Computed values

4H-SiC [P63mc], F on C's site next to a vacancy of Si, 4H polytype, charge +2, spin 3/2, on the hexagonal site of Si and the quasi-cubic site of C, about Cs symmetry, nucleus: C with 4 Si at 1.88 to 1.89 Å, 2.91 Å from the atom with the most spin, mean of 2 alike by HSE06 hybrid DFT (remark: a state with opposed spins is lower; not HSE06's ground state) => ¹³C isotropic hyperfine parameter a_iso 6.45 MHz, dipolar ¹³C hyperfine coupling constant T (A∥ = a_iso + 2T) 1.56 MHz, Voronoi atomic spin population ρ 0.042 electrons, PAW-sphere s spin population of the atom 0.003 electrons, net p-electron spin within the atom's projector augmented-wave sphere 0.024 electrons
wurtzite GaN co-doped with Li (12.5% of cation sites) and P (12.5% of cation sites), stress-free, one quasi-random Ga36Li6P6N48 cell, single domain by DFT-LDA (remark: not checked against measurements) => piezoelectric tensor element e33 0.43 C/m2, piezoelectric tensor element e31 -0.38 C/m2, piezoelectric tensor element e15 -0.26 C/m2, effective piezoelectric stress coefficient e31,f of a clamped film -0.50 C/m2
PtSi [#62], freestanding [010]-oriented nanowire, 0.86 nm in diameter,, 14 atoms per repeat, as Pt7Si7 by r2SCAN meta-GGA (remark: this method missed its lab check on elements' work functions; partly reconstructed from the ideal cut) => WF 4.80 eV
methylated a-SiO2 (SiOCH model) with 2.8 Si-CH3 and 1.4 OH per nm², tricarbonyl(trimethylenemethane)ruthenium adsorbed on a full inhibitor layer of butyltrihydroxysilane (bound by Si(nBu)(OH)3 → SiC4H11O3* + H*; 2.8 per nm²), 1.45 nm² cell by transition-state theory on optB88-vdW//r2SCAN+rVV10 (remark: not checked against measurements; one patch of a glass that a learned potential made; the slab may have a lower form; with estimated vibrations) => Arrhenius activation energy Ea,des for desorption of the intact molecule, T = 250 °C 0.71 eV, log10 of the rate constant for non-dissociative desorption in s⁻¹ at 150 °C 9.1, log10 of the rate constant for non-dissociative desorption in s⁻¹ at 250 °C 10.8, log10 of the rate constant for non-dissociative desorption in s⁻¹ at 350 °C 11.8